Calculated properties

* SiAsS$_3$ (C2/m), mobile electrons: HSE06 + SOC Seebeck coefficient (1e+18 cm⁻³ doping, 300 K) -547 uV/K, Seebeck coefficient (1e+19 cm⁻³ doping, 300 K) -352 uV/K, Seebeck coefficient (1e+20 cm⁻³ doping, 300 K) -179 uV/K, Seebeck coefficient (1e+21 cm⁻³ doping, 300 K) -54 uV/K
* rhombohedral Al$_4$C$_3$, mobile electrons: r2SCAN + SOC Seebeck coefficient (1e+18 cm⁻³ doping, 300 K) -510 uV/K, Seebeck coefficient (1e+19 cm⁻³ doping, 300 K) -317 uV/K, Seebeck coefficient (1e+20 cm⁻³ doping, 300 K) -156 uV/K, Seebeck coefficient (1e+21 cm⁻³ doping, 300 K) -36 uV/K